Simulation summary

Crystal; System; Method; Remark; Result
H-decorated N dangling bond with two Si neighbours near the interface of Si3N4 on the polar surfaces of Al0.25Ga0.75N; 2.6 Å into the amorphous Si3N4 from interface 2, the N face, (000-1), of Al0.25Ga0.75N against Si3N4; r2SCAN; "one site in one model; this method missed its lab check"; "N-H bond length, charge state 0 1.021 angstrom; harmonic N-H bond-stretching frequency, q = 0 3331 1/cm; anharmonic N-H stretch wavenumber, charge state 0 3120 1/cm; harmonic ν̃(N–D) for defect charge 0 2434 1/cm; anharmonic N-D stretching frequency, charge state 0 2321 1/cm"
O on N's site with added H near the interface of Si3N4 on the polar faces of GaN; 1.4 Å into the GaN from interface 1, the Ga face, (0001), of GaN against Si3N4; r2SCAN; "one site in one model; its depth differs with its charge; this method missed its lab check"; "N-H bond length, charge state +2 1.027 angstrom; harmonic N-H bond-stretching frequency, q = +2 3343 1/cm; anharmonic N-H stretch wavenumber, charge state +2 3178 1/cm; harmonic ν̃(N–D) for defect charge +2 2443 1/cm; anharmonic N-D stretching frequency, charge state +2 2354 1/cm"
O vacancy with added NH near the interface of SiO2 on Si(001) (model 2); 0.8 Å into the Si from interface 1; r2SCAN; "one site in one model; this method missed its lab check"; "N-H bond length, charge state 0 1.015 angstrom; harmonic N-H bond-stretching frequency, q = 0 3513 1/cm; anharmonic N-H stretch wavenumber, charge state 0 3364 1/cm; harmonic ν̃(N–D) for defect charge 0 2567 1/cm; anharmonic N-D stretching frequency, charge state 0 2487 1/cm"